DFT results

Rb2SnI2Br4 (space group I4/mmm) by r²SCAN+rVV10 → m_e* 0.31 m₀
C3H10NI (space group P21/m) by r²SCAN+rVV10 → I quadrupolar coupling magnitude 141 MHz, highest-frequency I NQR line 42.1 MHz